B3LYP-D4/C-PCM predicts that TS2 of HF-mediated Hf-N bond scission in aqueous solution for the Hf(OH)₃-NHHf(OH)₃ cluster (oxidised Hf nitride surface model) (3 further explicit waters, etchant at 1 mol/L, a path on which the metal first binds the new group; at this point: Hf-N breaks) has a Hf–N_LG distance (LG: leaving group) of 3.399 angstrom and an abs(ν_imag) of 103 cm-1.